DD-PBE0 on HSE06 geometries predicts that a Ta_Hf-La_Hf pair in hafnium(IV) oxide in Pca21 (charge -1, spin 1/2, about C1 symmetry, nucleus: Hf with 7 O at 2.04 to 2.23 Å, 3.5 Å from the atom with the most spin) (remark: the electron may be partly the host's own) has a net spin on the atom (in its Voronoi cell) of 0.005 electrons.